First-principles data

Within GGA-PBEsol, the band of the Si-H stretch of SiH3 bonded to O (the lower in wavenumber of 2 such; one mode per cell) at the reacting site before the step O-SiH3* + H2O → O-SiH2(OH)* + H2 (earlier: SiH3(NiPr2) binds at O-H and loses NiPr2 as HNiPr2) on Q³ α-cristobalite SiO₂(101) surface (4.9 SiOH nm⁻²) (supercell cross-section 1.6 nm²) (remark: such values missed their lab check in r2SCAN+rVV10) is found to have a ν̃_harm of 2093 cm-1.
The band of the bend of CH bonded to two C (mixed with the C-C stretch of CH bonded to two C; the highest in wavenumber of 7 such; one mode per cell) at the reacting site after the step O-H* + Hf(MeCp)2Me(OMe) → O-Hf(MeCp)2(OMe)* + CH4 on hydroxylated α-Al2O3(0001), with 15.3 bridging OH per nm² (1.4 nm² cell) was studied in rev-vdW-DF2 (remark: such values missed their lab check in r2SCAN+rVV10; the product may have lower forms), where its ν̃_harm equals 1384 cm-1.
Al on Hf's site next to interstitial H in monoclinic HfO2 [P21/c] (charge 0, C1 symmetry, local vibrational mode: the highest of 2, mainly a stretch of O-H) was studied in RPBE at r2SCAN's lattice, where its ν_harm equals 3491 cm-1.
Within rev-vdW-DF2, the band of the C-Si stretch of SiH3 bonded to C (mixed with the motion of the slab's own bonds; one mode per cell) at the reacting site after the step SiH4(g) → SiH3* + H* (at two bonded surface atoms (bare Si and bare C)) on H-terminated 4H-SiC(112̄0) (apart from the reaction site) (supercell cross-section 1.1 nm²) (remark: the product may have lower forms) is found to have a ν̃_harm of 740 cm-1.
Hf on In's site next to interstitial O in InGaZnO4 [P2/m] (Ga and Zn ordered in rows, charge +1, C1 but nearly Cs symmetry, local vibrational mode: the only one, mainly a stretch of O-O) was studied in PBEsol at r2SCAN's lattice (remark: its lab check passed, but had no case like this), where its ν_harm equals 968 cm-1.
A substitutional C impurity at the Si site next to a substitutional Ge impurity at the Si site (C_{Si}–Ge_{Si}) in β-Si₃N₄ [#176] (charge +1, C1 symmetry, local vibrational mode: the 2nd highest of 2) was studied in PBEsol at r2SCAN's lattice, where its ν_harm equals 1233 cm-1.
Within ωB97X-D3(BJ), gaseous ClO2 (name: chlorine dioxide) is found to have a harmonic frequency ω_1 (of 3 modes, lowest first) of 484 cm-1, a harmonic frequency ω_2 (of 3 modes, lowest first) of 1055 cm-1 and a harmonic frequency ω_3 (of 3 modes, lowest first) of 1211 cm-1.
Within GGA-PBEsol, the band of the antisymmetric deformation of SiH3 bonded to Si (4 modes per cell) at the reacting site after the step Si2H6(g) → SiH3* + SiH3* (at the two atoms of one dimer (bare Si and bare Si)) on Si(001)-(2×1) surface terminated with hydrogen except at the reaction site (supercell cross-section 2.4 nm²) (remark: the product may have lower forms) is found to have an ω_harm (intensity-weighted mean) of 886 cm-1.
Within r²SCAN, an O monovacancy next to H at an interstitial site (V_{O}–Hᵢ) in monoclinic ZrO₂ (charge -1, at a 4-fold site of O, C1 symmetry, local vibrational mode: the highest of 2) (remark: the structure may be metastable in r2SCAN) is found to have a ν_harm of 1447 cm-1, a harmonic frequency calculated in the 72-atom host supercell with one k-point of 1444 cm-1 and a harmonic wavenumber with deuterium substituted for the hydrogen atom of the defect of 1032 cm-1.
The band of the bend of SiH bonded to two Cl and Ge (the higher in wavenumber of 2 such; one mode per cell) at the reacting site after the step SiH2Cl2(g) → SiHCl2* + H* (at two bonded surface atoms (bare Ge and bare Ge)) on otherwise H-covered Ge(110) (1.4 nm² cell) was studied in rev-vdW-DF2 (remark: the product may have lower forms), where its ν̃_harm equals 747 cm-1.
H at an interstitial site (Hᵢ) in cubic diamond (C) (charge +1, C1 but nearly C2 symmetry, local vibrational mode: the highest of 2, an asymmetric C-H-C stretch) was studied in PBEsol at r2SCAN's lattice (remark: rough, as the stretch pulls hard on its neighbours), where its harmonic frequency calculated in the 96-atom host supercell with one k-point equals 2652 cm-1.
Within ωB97X-D3(BJ), gaseous TeF2⁺ (doublet, cation of: tellurium difluoride) is found to have a harmonic frequency ω_1 (of 3 modes, lowest first) of 236 cm-1, a harmonic frequency ω_2 (of 3 modes, lowest first) of 750 cm-1 and a harmonic frequency ω_3 (of 3 modes, lowest first) of 762 cm-1.